Computed values

InAs in F-43m (in tension along [210], other stresses relaxed) was studied in r²SCAN, where its transverse strain perpendicular to the loading direction and to [001] at 26.2% tensile strain equals 0.8 % and its transverse strain perpendicular to the loading direction and to [001] at 27.5% tensile strain equals 0.8 %.
Ordered Bi-for-Cu substitution (1 per 16 Cu sites) in Cu in Fm-3m (neutral Cu15Bi cell of space group Im-3m, uniaxial tension along [110], other stress components relaxed) was studied in r²SCAN, where its transverse strain perpendicular to the loading direction and to [001] at 1% tensile strain equals 0.1 %, its transverse strain perpendicular to the loading direction and to [001] at 2.5% tensile strain equals 0.4 %, its transverse strain perpendicular to the loading direction and to [001] at 5% tensile strain equals 0.8 %, its transverse strain perpendicular to the loading direction and to [001] at 6.2% tensile strain equals 1.1 %, its transverse strain perpendicular to the loading direction and to [001] at 6.9% tensile strain equals 1.3 % and its transverse strain perpendicular to the loading direction and to [001] at 7.5% tensile strain equals 1.5 %.
Within r²SCAN, ZnO in P63mc (wurtzite, uniaxial compression along [0001], all other stress components relaxed) is found to have a lateral strain ε_lat normal to the plane containing the load axis and [2-1-10] at 10% longitudinal compressive strain of 3.7 % and a lateral strain ε_lat normal to the plane containing the load axis and [2-1-10] at 12% longitudinal compressive strain of 4.5 %.
Within r²SCAN, GaSb in F-43m (under [100] uniaxial tensile stress) is found to have a transverse strain along [010] at 30% tensile strain of -5.8 % and a transverse strain along [010] at 32.5% tensile strain of -7.0 %.